Simulation summary

| formula | symmetry | method | result |
|---|---|---|---|
| Pd₉In₂Sb | P4/mmm | r²SCAN | Pd 4d contribution to N(E_F) in states per eV per Pd atom 0.51; In 5s contribution to N(E_F) in states per eV per In atom 0.16; In 5p contribution to N(E_F) in states per eV per In atom 0.19; Sb 5s contribution to N(E_F) in states per eV per Sb atom 0.027; Sb 5p contribution to N(E_F) in states per eV per Sb atom 0.31 |
| Sc₂MgPd₂ | Immm | r²SCAN | Sc 3d contribution to N(E_F) in states per eV per Sc atom 1.13; Pd 4d contribution to N(E_F) in states per eV per Pd atom 0.12 |
| Ce₂UNpN₄ | P2/m | r²SCAN | N 2p contribution to N(E_F) in states per eV per N atom 0.022 |
| CaY₄Rh₅ | P4/mmm | r²SCAN | Ca 3d contribution to N(E_F) in states per eV per Ca atom 0.18; Y 4d contribution to N(E_F) in states per eV per Y atom 0.29; Rh 4d contribution to N(E_F) in states per eV per Rh atom 0.31 |
| ScTiS3 | C2/m | r²SCAN | Sc 3d contribution to N(E_F) in states per eV per Sc atom 0.19; Ti 3d contribution to N(E_F) in states per eV per Ti atom 0.97; S 3p contribution to N(E_F) in states per eV per S atom 0.052 |
| V₃P₂ | P4/m | r²SCAN | V 3d contribution to N(E_F) in states per eV per V atom 0.64; P 3p contribution to N(E_F) in states per eV per P atom 0.057 |
| LaPd₂Al | Pnma | r²SCAN | La 5d contribution to N(E_F) in states per eV per La atom 0.56; La 4f contribution to N(E_F) in states per eV per La atom 0.073; Pd 4d contribution to N(E_F) in states per eV per Pd atom 0.15; Al 3p contribution to N(E_F) in states per eV per Al atom 0.63 |
| MgMnB4 | Pbam | r²SCAN | Mn 3d contribution to N(E_F) in states per eV per Mn atom 0.45; B 2p contribution to N(E_F) in states per eV per B atom 0.038 |
| BaMgGa₂Sn₂ | P3̄m1 | r²SCAN | Ba 5d contribution to N(E_F) in states per eV per Ba atom 0.24; Ga 4s contribution to N(E_F) in states per eV per Ga atom 0.086; Ga 4p contribution to N(E_F) in states per eV per Ga atom 0.22; Sn 5s contribution to N(E_F) in states per eV per Sn atom 0.024; Sn 5p contribution to N(E_F) in states per eV per Sn atom 0.19 |
| Y2CF | P2/m | r²SCAN | Y 4d contribution to N(E_F) in states per eV per Y atom 0.17; C 2p contribution to N(E_F) in states per eV per C atom 0.044; F 2p contribution to N(E_F) in states per eV per F atom 0.012 |
| Ag₃ZnCr₈Se₁₆ | R3m | r²SCAN | Ag 4d contribution to N(E_F) in states per eV per Ag atom 0.23; Zn 3d contribution to N(E_F) in states per eV per Zn atom 0.015; Cr 3d contribution to N(E_F) in states per eV per Cr atom 0.22; Se 4p contribution to N(E_F) in states per eV per Se atom 0.44 |
| Sr₈AgZn₂ | Cm | r²SCAN | Sr 4d contribution to N(E_F) in states per eV per Sr atom 0.79; Ag 4d contribution to N(E_F) in states per eV per Ag atom 0.024; Zn 3d contribution to N(E_F) in states per eV per Zn atom 0.005 |
| TiNi₄Rh | P6/mmm | r²SCAN | Ti 3d contribution to N(E_F) in states per eV per Ti atom 0.28; Ni 3d contribution to N(E_F) in states per eV per Ni atom 1.09; Rh 4d contribution to N(E_F) in states per eV per Rh atom 0.38 |
| MgPtSbO6 | P-31c | r²SCAN | Pt 5d contribution to N(E_F) in states per eV per Pt atom 0.76; Sb 5s contribution to N(E_F) in states per eV per Sb atom 0.010; Sb 5p contribution to N(E_F) in states per eV per Sb atom 0.018; O 2p contribution to N(E_F) in states per eV per O atom 0.32 |
| Y₃Pt₈Au | R3m | r²SCAN | Y 4d contribution to N(E_F) in states per eV per Y atom 0.38; Pt 5d contribution to N(E_F) in states per eV per Pt atom 0.41; Au 5d contribution to N(E_F) in states per eV per Au atom 0.050 |
| BaCu₂Ga₃ | Cmcm | r²SCAN | Ba 5d contribution to N(E_F) in states per eV per Ba atom 0.32; Cu 3d contribution to N(E_F) in states per eV per Cu atom 0.076; Ga 4s contribution to N(E_F) in states per eV per Ga atom 0.018; Ga 4p contribution to N(E_F) in states per eV per Ga atom 0.23 |
| Ba₂Sc₂Sb₂As | I4/mmm | r2SCAN+rVV10 | Ba 5d contribution to N(E_F) in states per eV per Ba atom 1.08; Sc 3d contribution to N(E_F) in states per eV per Sc atom 1.52; Sb 5s contribution to N(E_F) in states per eV per Sb atom 0.012; Sb 5p contribution to N(E_F) in states per eV per Sb atom 0.086; As 4s contribution to N(E_F) in states per eV per As atom 0.004; As 4p contribution to N(E_F) in states per eV per As atom 0.095 |
| Nb₂Cr₃Ga | R3̄m | r²SCAN | Nb 4d contribution to N(E_F) in states per eV per Nb atom 0.56; Cr 3d contribution to N(E_F) in states per eV per Cr atom 0.56; Ga 4s contribution to N(E_F) in states per eV per Ga atom 0.025; Ga 4p contribution to N(E_F) in states per eV per Ga atom 0.16 |
| Pd₄Cu₃Sn | P4/mmm | r²SCAN | Pd 4d contribution to N(E_F) in states per eV per Pd atom 0.20; Cu 3d contribution to N(E_F) in states per eV per Cu atom 0.11; Sn 5s contribution to N(E_F) in states per eV per Sn atom 0.062; Sn 5p contribution to N(E_F) in states per eV per Sn atom 0.42 |
| Zr₂NiIr₂CuAl₂ | P4̄m2 | r²SCAN | Zr 4d contribution to N(E_F) in states per eV per Zr atom 0.49; Ni 3d contribution to N(E_F) in states per eV per Ni atom 0.17; Ir 5d contribution to N(E_F) in states per eV per Ir atom 0.25; Cu 3d contribution to N(E_F) in states per eV per Cu atom 0.22; Al 3p contribution to N(E_F) in states per eV per Al atom 0.24 |
| MnSbTe₃ | Pnma | r2SCAN+rVV10 | Mn 3d contribution to N(E_F) in states per eV per Mn atom 0.19; Sb 5s contribution to N(E_F) in states per eV per Sb atom 0.031; Sb 5p contribution to N(E_F) in states per eV per Sb atom 0.084; Te 5s contribution to N(E_F) in states per eV per Te atom 0.008; Te 5p contribution to N(E_F) in states per eV per Te atom 0.31 |
| NbFeGa | Imma | r²SCAN | Nb 4d contribution to N(E_F) in states per eV per Nb atom 0.71; Fe 3d contribution to N(E_F) in states per eV per Fe atom 0.71; Ga 4s contribution to N(E_F) in states per eV per Ga atom 0.011; Ga 4p contribution to N(E_F) in states per eV per Ga atom 0.10 |
| Fe₅Si₃ | Pbam | r²SCAN | Fe 3d contribution to N(E_F) in states per eV per Fe atom 0.70; Si 3p contribution to N(E_F) in states per eV per Si atom 0.12 |
| HfSiSe | P4/nmm | r²SCAN | Hf 5d contribution to N(E_F) in states per eV per Hf atom 0.28; Si 3p contribution to N(E_F) in states per eV per Si atom 0.11; Se 4p contribution to N(E_F) in states per eV per Se atom 0.069 |
| CaPdBi3 | Amm2 | r2SCAN+rVV10 | Ca 3d contribution to N(E_F) in states per eV per Ca atom 0.20; Pd 4d contribution to N(E_F) in states per eV per Pd atom 0.24; Bi 6s contribution to N(E_F) in states per eV per Bi atom 0.030; Bi 6p contribution to N(E_F) in states per eV per Bi atom 0.47 |
| Mn₂C | Pbcn | r²SCAN | Mn 3d contribution to N(E_F) in states per eV per Mn atom 0.63; C 2p contribution to N(E_F) in states per eV per C atom 0.13 |
| ZrZn₃ | P6₃/mmc | r²SCAN | Zr 4d contribution to N(E_F) in states per eV per Zr atom 1.07; Zn 3d contribution to N(E_F) in states per eV per Zn atom 0.014 |
| Sr₂Sc₂Bi₂S | I4/mmm | r2SCAN+rVV10 | Sr 4d contribution to N(E_F) in states per eV per Sr atom 0.67; Sc 3d contribution to N(E_F) in states per eV per Sc atom 1.39; Bi 6s contribution to N(E_F) in states per eV per Bi atom 0.013; Bi 6p contribution to N(E_F) in states per eV per Bi atom 0.090; S 3p contribution to N(E_F) in states per eV per S atom 0.059 |
| La₂MgPd₄P₃ | P4̄m2 | r²SCAN | La 5d contribution to N(E_F) in states per eV per La atom 0.71; La 4f contribution to N(E_F) in states per eV per La atom 0.087; Pd 4d contribution to N(E_F) in states per eV per Pd atom 0.26; P 3p contribution to N(E_F) in states per eV per P atom 0.38 |
| Rb₂LiPdBr₆ | R3̄m | r2SCAN+rVV10 | Pd 4d contribution to N(E_F) in states per eV per Pd atom 0.64; Br 4p contribution to N(E_F) in states per eV per Br atom 0.23 |
| CaAu3In3 | Pmmn | r²SCAN | Ca 3d contribution to N(E_F) in states per eV per Ca atom 0.27; Au 5d contribution to N(E_F) in states per eV per Au atom 0.068; In 5s contribution to N(E_F) in states per eV per In atom 0.088; In 5p contribution to N(E_F) in states per eV per In atom 0.37 |
| VCo2Ni8 | C2/m | r²SCAN | V 3d contribution to N(E_F) in states per eV per V atom 0.97; Co 3d contribution to N(E_F) in states per eV per Co atom 0.93; Ni 3d contribution to N(E_F) in states per eV per Ni atom 0.74 |